Relaxed structures from a DFT study of octafluorocyclobutane adsorbed on bare Pd(111)

They can include metastable forms and reference structures, such as a clean host or a free molecule. Learned potentials proposed many of the starting structures, and made any amorphous part.

A slab (C4F8Pd64), relaxed in r2SCAN+rVV10 with the first 32 atoms held:
76
Lattice="11.0037 0 0 -5.5019 9.5295 0 0 0 28" pbc="T T F"
Pd 0 1.589 5
Pd 2.751 1.589 5
Pd 5.503 1.589 5
Pd 8.254 1.589 5
Pd -1.375 3.971 5
Pd 1.375 3.971 5
Pd 4.127 3.971 5
Pd 6.878 3.971 5
Pd -2.751 6.354 5
Pd 0 6.354 5
Pd 2.751 6.354 5
Pd 5.503 6.354 5
Pd -4.127 8.736 5
Pd -1.375 8.736 5
Pd 1.375 8.736 5
Pd 4.127 8.736 5
Pd 1.375 0.794 7.246
Pd 4.127 0.794 7.246
Pd 6.878 0.794 7.246
Pd 9.629 0.794 7.246
Pd 0 3.177 7.246
Pd 2.751 3.177 7.246
Pd 5.503 3.177 7.246
Pd 8.254 3.177 7.246
Pd -1.375 5.559 7.246
Pd 1.375 5.559 7.246
Pd 4.127 5.559 7.246
Pd 6.878 5.559 7.246
Pd -2.751 7.942 7.246
Pd 0 7.942 7.246
Pd 2.751 7.942 7.246
Pd 5.503 7.942 7.246
Pd 0.002 -0.001 9.481
Pd 2.752 -0.001 9.481
Pd 5.503 0 9.481
Pd 8.255 0 9.481
Pd -1.374 2.382 9.481
Pd 1.377 2.381 9.479
Pd 4.128 2.382 9.481
Pd 6.879 2.382 9.482
Pd -2.75 4.765 9.481
Pd 0.001 4.764 9.478
Pd 2.752 4.764 9.478
Pd 5.503 4.765 9.481
Pd -4.125 7.147 9.481
Pd -1.375 7.147 9.479
Pd 1.377 7.147 9.478
Pd 4.128 7.147 9.48
Pd 0.011 1.581 11.738
Pd 2.763 1.581 11.738
Pd 5.513 1.583 11.739
Pd 8.264 1.582 11.739
Pd -1.367 3.962 11.735
Pd 1.387 3.965 11.729
Pd 4.139 3.964 11.737
Pd 6.888 3.965 11.74
Pd -2.741 6.347 11.739
Pd 0.009 6.348 11.731
Pd 2.763 6.349 11.733
Pd 5.513 6.347 11.74
Pd -4.115 8.729 11.74
Pd -1.365 8.73 11.739
Pd 1.387 8.732 11.736
Pd 4.138 8.73 11.739
F 1.365 3.415 14.665
F -0.816 4.948 14.711
F 2.945 5.561 14.708
F 0.763 7.089 14.656
C 1.244 4.158 15.774
C -0.034 5.076 15.788
C 2.163 5.436 15.787
C 0.885 6.354 15.769
F 0.759 7.131 16.845
F 1.372 3.387 16.854
F -0.762 4.959 16.9
F 2.892 5.558 16.897

A slab (C4F8Pd64), relaxed in r2SCAN+rVV10 with the first 32 atoms held:
76
Lattice="11.0037 0 0 -5.5019 9.5295 0 0 0 28" pbc="T T F"
Pd 0 1.589 5
Pd 2.751 1.589 5
Pd 5.503 1.589 5
Pd 8.254 1.589 5
Pd -1.375 3.971 5
Pd 1.375 3.971 5
Pd 4.127 3.971 5
Pd 6.878 3.971 5
Pd -2.751 6.354 5
Pd 0 6.354 5
Pd 2.751 6.354 5
Pd 5.503 6.354 5
Pd -4.127 8.736 5
Pd -1.375 8.736 5
Pd 1.375 8.736 5
Pd 4.127 8.736 5
Pd 1.375 0.794 7.246
Pd 4.127 0.794 7.246
Pd 6.878 0.794 7.246
Pd 9.629 0.794 7.246
Pd 0 3.177 7.246
Pd 2.751 3.177 7.246
Pd 5.503 3.177 7.246
Pd 8.254 3.177 7.246
Pd -1.375 5.559 7.246
Pd 1.375 5.559 7.246
Pd 4.127 5.559 7.246
Pd 6.878 5.559 7.246
Pd -2.751 7.942 7.246
Pd 0 7.942 7.246
Pd 2.751 7.942 7.246
Pd 5.503 7.942 7.246
Pd 0.001 0.001 9.481
Pd 2.752 0.001 9.479
Pd 5.504 0.001 9.479
Pd 8.255 0.001 9.481
Pd -1.374 2.382 9.481
Pd 1.377 2.382 9.481
Pd 4.128 2.383 9.481
Pd 6.88 2.382 9.481
Pd -2.749 4.764 9.48
Pd 0.002 4.764 9.479
Pd 2.753 4.765 9.481
Pd 5.503 4.765 9.482
Pd -4.125 7.147 9.479
Pd -1.374 7.147 9.478
Pd 1.378 7.147 9.479
Pd 4.128 7.148 9.481
Pd 0.012 1.583 11.74
Pd 2.763 1.584 11.738
Pd 5.514 1.584 11.739
Pd 8.265 1.584 11.74
Pd -1.364 3.964 11.737
Pd 1.388 3.965 11.739
Pd 4.138 3.966 11.74
Pd 6.888 3.965 11.739
Pd -2.74 6.348 11.732
Pd 0.014 6.348 11.732
Pd 2.764 6.348 11.739
Pd 5.513 6.348 11.739
Pd -4.116 8.731 11.736
Pd -1.363 8.733 11.731
Pd 1.391 8.732 11.735
Pd 4.139 8.73 11.74
F -0.357 5.633 14.676
F -2.957 6.224 14.7
F 0.265 8.223 14.702
F -2.33 8.815 14.672
C -0.758 6.279 15.778
C -2.291 6.638 15.786
C -0.399 7.811 15.787
C -1.932 8.17 15.776
F -0.353 5.622 16.866
F -2.928 6.243 16.889
F 0.236 8.207 16.892
F -2.342 8.828 16.862

A slab (C4F8Pd64), relaxed in r2SCAN+rVV10 with the first 32 atoms held:
76
Lattice="11.0037 0 0 -5.5019 9.5295 0 0 0 28" pbc="T T F"
Pd 0 1.589 5
Pd 2.751 1.589 5
Pd 5.503 1.589 5
Pd 8.254 1.589 5
Pd -1.375 3.971 5
Pd 1.375 3.971 5
Pd 4.127 3.971 5
Pd 6.878 3.971 5
Pd -2.751 6.354 5
Pd 0 6.354 5
Pd 2.751 6.354 5
Pd 5.503 6.354 5
Pd -4.127 8.736 5
Pd -1.375 8.736 5
Pd 1.375 8.736 5
Pd 4.127 8.736 5
Pd 1.375 0.794 7.246
Pd 4.127 0.794 7.246
Pd 6.878 0.794 7.246
Pd 9.629 0.794 7.246
Pd 0 3.177 7.246
Pd 2.751 3.177 7.246
Pd 5.503 3.177 7.246
Pd 8.254 3.177 7.246
Pd -1.375 5.559 7.246
Pd 1.375 5.559 7.246
Pd 4.127 5.559 7.246
Pd 6.878 5.559 7.246
Pd -2.751 7.942 7.246
Pd 0 7.942 7.246
Pd 2.751 7.942 7.246
Pd 5.503 7.942 7.246
Pd 0.002 0.001 9.48
Pd 2.752 0 9.481
Pd 5.502 0.001 9.481
Pd 8.253 0.001 9.479
Pd -1.374 2.382 9.481
Pd 1.377 2.382 9.481
Pd 4.127 2.382 9.481
Pd 6.878 2.383 9.481
Pd -2.75 4.765 9.482
Pd 0.001 4.764 9.481
Pd 2.752 4.763 9.479
Pd 5.503 4.764 9.48
Pd -4.125 7.147 9.48
Pd -1.375 7.147 9.481
Pd 1.376 7.147 9.478
Pd 4.128 7.147 9.477
Pd 0.011 1.584 11.739
Pd 2.762 1.583 11.74
Pd 5.512 1.583 11.74
Pd 8.263 1.586 11.736
Pd -1.365 3.965 11.74
Pd 1.386 3.964 11.739
Pd 4.137 3.964 11.737
Pd 6.888 3.965 11.74
Pd -2.74 6.348 11.739
Pd 0.008 6.347 11.736
Pd 2.76 6.347 11.729
Pd 5.514 6.346 11.735
Pd -4.114 8.731 11.738
Pd -1.365 8.73 11.74
Pd 1.384 8.732 11.734
Pd 4.138 8.732 11.73
F 3.517 5.735 14.679
F 1.372 7.312 14.686
F 5.092 7.883 14.679
F 2.946 9.456 14.687
C 3.403 6.494 15.776
C 2.134 7.426 15.781
C 4.334 7.763 15.777
C 3.065 8.694 15.782
F 3.521 5.739 16.869
F 1.382 7.307 16.876
F 5.09 7.876 16.869
F 2.952 9.445 16.878

A slab (C4F8Pd64), relaxed in rev-vdW-DF2 with the first 32 atoms held:
76
Lattice="11.0752 0 0 -5.5376 9.5914 0 0 0 28.182" pbc="T T F"
Pd 0 1.599 5.033
Pd 2.769 1.599 5.033
Pd 5.539 1.599 5.033
Pd 8.308 1.599 5.033
Pd -1.384 3.997 5.033
Pd 1.384 3.997 5.033
Pd 4.154 3.997 5.033
Pd 6.923 3.997 5.033
Pd -2.769 6.395 5.033
Pd 0 6.395 5.033
Pd 2.769 6.395 5.033
Pd 5.539 6.395 5.033
Pd -4.154 8.793 5.033
Pd -1.384 8.793 5.033
Pd 1.384 8.793 5.033
Pd 4.154 8.793 5.033
Pd 1.384 0.799 7.293
Pd 4.154 0.799 7.293
Pd 6.923 0.799 7.293
Pd 9.692 0.799 7.293
Pd 0 3.198 7.293
Pd 2.769 3.198 7.293
Pd 5.539 3.198 7.293
Pd 8.308 3.198 7.293
Pd -1.384 5.595 7.293
Pd 1.384 5.595 7.293
Pd 4.154 5.595 7.293
Pd 6.923 5.595 7.293
Pd -2.769 7.994 7.293
Pd 0 7.994 7.293
Pd 2.769 7.994 7.293
Pd 5.539 7.994 7.293
Pd 2.765 0.003 9.541
Pd 5.534 0.003 9.54
Pd 8.304 0.003 9.541
Pd 11.072 0.002 9.541
Pd 1.381 2.4 9.54
Pd 4.15 2.401 9.541
Pd 6.919 2.401 9.541
Pd 9.688 2.4 9.541
Pd -0.004 4.798 9.538
Pd 2.766 4.798 9.539
Pd 5.535 4.799 9.541
Pd 8.303 4.798 9.541
Pd -1.389 7.197 9.539
Pd 1.381 7.197 9.538
Pd 4.151 7.197 9.54
Pd 6.919 7.196 9.541
Pd 0.002 1.598 11.81
Pd 2.771 1.599 11.81
Pd 5.539 1.599 11.81
Pd 8.309 1.599 11.81
Pd -1.383 3.996 11.808
Pd 1.387 3.997 11.803
Pd 4.156 3.996 11.809
Pd 6.924 3.997 11.811
Pd -2.768 6.395 11.809
Pd 0.001 6.395 11.802
Pd 2.771 6.395 11.805
Pd 5.54 6.394 11.81
Pd -4.151 8.792 11.811
Pd -1.383 8.793 11.81
Pd 1.387 8.794 11.806
Pd 4.155 8.793 11.81
F 1.019 3.725 14.981
F -0.948 5.543 15.016
F 2.888 5.644 15.03
F 0.92 7.46 14.953
C 0.995 4.483 16.096
C -0.154 5.572 16.103
C 2.084 5.631 16.111
C 0.936 6.721 16.08
F 1.012 3.696 17.186
F -0.902 5.56 17.221
F 2.823 5.659 17.235
F 0.911 7.523 17.158

A slab (C4F8Pd64), relaxed in vdW-DF2 with the first 32 atoms held:
76
Lattice="11.5682 0 0 -5.7841 10.0183 0 0 0 29.4364" pbc="T T F"
Pd 0 1.671 5.257
Pd 2.892 1.671 5.257
Pd 5.785 1.671 5.257
Pd 8.677 1.671 5.257
Pd -1.446 4.175 5.257
Pd 1.445 4.175 5.257
Pd 4.339 4.175 5.257
Pd 7.231 4.175 5.257
Pd -2.892 6.68 5.257
Pd 0 6.68 5.257
Pd 2.892 6.68 5.257
Pd 5.785 6.68 5.257
Pd -4.339 9.184 5.257
Pd -1.446 9.184 5.257
Pd 1.445 9.184 5.257
Pd 4.339 9.184 5.257
Pd 1.445 0.835 7.618
Pd 4.339 0.835 7.618
Pd 7.231 0.835 7.618
Pd 10.123 0.835 7.618
Pd 0 3.34 7.618
Pd 2.892 3.34 7.618
Pd 5.785 3.34 7.618
Pd 8.677 3.34 7.618
Pd -1.446 5.844 7.618
Pd 1.445 5.844 7.618
Pd 4.339 5.844 7.618
Pd 7.231 5.844 7.618
Pd -2.892 8.349 7.618
Pd 0 8.349 7.618
Pd 2.892 8.349 7.618
Pd 5.785 8.349 7.618
Pd -0.002 0.001 9.964
Pd 2.89 0.002 9.964
Pd 5.782 0.002 9.963
Pd 8.675 0.002 9.963
Pd 1.444 2.504 9.961
Pd 4.336 2.506 9.963
Pd 7.228 2.506 9.964
Pd 10.12 2.506 9.964
Pd -0.003 5.01 9.959
Pd 2.891 5.011 9.959
Pd 5.783 5.011 9.963
Pd 8.674 5.011 9.963
Pd -4.34 7.516 9.964
Pd -1.45 7.516 9.961
Pd 1.444 7.516 9.959
Pd 4.338 7.516 9.961
Pd 0.005 1.666 12.333
Pd 2.898 1.666 12.332
Pd 5.789 1.667 12.333
Pd 8.682 1.667 12.334
Pd -1.443 4.17 12.329
Pd 1.452 4.17 12.318
Pd 4.345 4.171 12.33
Pd 7.235 4.172 12.334
Pd -2.887 6.677 12.333
Pd 0.003 6.678 12.319
Pd 2.899 6.678 12.32
Pd 5.79 6.676 12.333
Pd -4.332 9.181 12.334
Pd -1.441 9.181 12.333
Pd 1.452 9.183 12.329
Pd 4.344 9.181 12.333
F 1.706 3.923 15.499
F -0.6 5.342 15.531
F 3.163 6.205 15.531
F 0.856 7.621 15.489
C 1.533 4.679 16.624
C 0.184 5.524 16.634
C 2.378 6.027 16.633
C 1.029 6.873 16.618
F 1.71 3.903 17.728
F 0.85 7.654 17.718
F -0.562 5.356 17.76
F 3.123 6.201 17.76
